Computed values

Formula & Symmetry & Case & lab value & Method & Computed band gap [eV] \\
\hline
Ge2SSe & - & sheet & - & HSE03 & 1.74 \\
CsCl-type TiRu & - & at 3 gigapascals & TiRu (B2, Pm-3m) at ambient pressure: band gap 0 eV (a metal, no gap) & DFT (r2SCAN) & 0.00 \\
Mn$_3$Ni$_3$Sn$_2$ & Pm & +1.2% strain applied along the [100] axis & - & DFT (r2SCAN) & 0.00 \\
Ge$_3$C$_5$ & P-43m & - & - & PBE0 & 2.72 \\
Ti$_3$P$_2$S$_3$ & P-62m & in the unit cell of Hf$_3$P$_2$S$_3$ & - & PW91 & 0.00 \\
MgHgSe2 & P3m1 & - & - & DFT (PBEsol) & 0.25 \\
SnGeS$_4$ & P-3m1 & in the unit cell of SnGeSe$_4$ & - & DFT (LDA) & 0.17 \\
Ca2AsH & P-6m2 & at 6 GPa & - & LAK & 1.82 \\
PtCu & Pmmn & - & - & TPSS & 0.00 \\
TaIr$_2$WO$_8$ & Cmm2 & in the unit cell of TaNb$_2$WO$_8$ & - & DFT (PBE) & 0.00 \\
Sr2OBr2 & Cmmm & on the lattice of Ba2OBr2 & - & HSE06@PBE & 4.13 \\
CdVO$_2$S & P4/mmm & - & - & DFT (PBE) & 0.00 \\